DFT-r2SCAN run on H|Ge2Si1|H at −0.7% strain with 6×10¹² electrons per cm² finished: Stark shift of the gap = 51 meV, capacitance-equivalent thickness = 1.84 nm
DFT-r2SCAN run on hexagonal MoB2P4(10-10) [No. 186] finished: surface energy = 2.09 J/m²
DFT-PBE run on orthorhombic Cs2Pt2Sn(001) [No. 71] finished: surface energy = 0.03 J/m²
r²SCAN+rVV10 run on tetragonal Hf2Sb(001) [No. 139] finished: surface energy = 1.17 J/m²
PBEsol, with faces that a learned potential relaxed and DFT didn't run on Sc2Rh5B2Te [P4/mbm] finished: formation energy of a 5 nm particle, from slabs that a learned potential relaxed and DFT didn't = -0.575 eV per atom
VASP and PySCF (embedded CASSCF) run on chromium(III) impurity in Rb2NaInF6 at a pressure of 2.5 gigapascals finished: ⁴T2 absorption = 1.760 eV, Stokes shift of ⁴T2 = 0.325 eV, emission energy = 1.435 eV
DFT-r2SCAN run on orthorhombic Ca2AuSi(001) [No. 38] finished: surface energy = 0.61 J/m²
r²SCAN+rVV10 run on orthorhombic NbO2I [No. 62] finished: net moment = 0.00 μB per atom
DFT-HSE06 run on NaAs4O6Cl [R3m] finished: calculated least direct gap = 4.87 eV
VASP (PBEsol) run on hydrogen in rhodium with 2 ppm added platinum under an applied +1.5 GPa at 135 °C (remark: positive pressure is hydrostatic tension) finished: migration barrier = 0.543 eV, trap's binding energy = 0.0128 eV, log10 of the apparent D in m²/s = -13.01, log10 of the permeability in mol/(m s Pa^½) = -14.07
r²SCAN+U run on La2CoGaO6 [R-3] finished: volume = 11.4 Å³ per atom
DFT-r2SCAN run on Re3P7 [Im-3m] finished: density = 8.81 g/cm³, energy above competing phases = 142 meV/atom, cohesive energy = 4.93 eV/atom, states at Fermi level = 0.47 per eV per atom
DFT-HSE06 run on monoclinic Pt2I3Cl [No. 14] finished: calculated band gap = 2.20 eV
r²SCAN+rVV10 run on cubic KHF2 (potassium bifluoride) [No. 205], (210) face (remark: perhaps lowered by a distortion) finished: surface energy = 0.24 J/m²
VASP (PBE) run on F/Sb-terminated Ge(111) (F:Sb = 2:1, ε = +0.7%) (remark: counted from the hydrogen-terminated face) finished: added surface stress = -0.420 N/m
Our DFT code (PBEsol) run on Si: the Si(001) surface with 1 Ge and 2 Si added, structure 9a30ec finished: energy from the start = -0.82 eV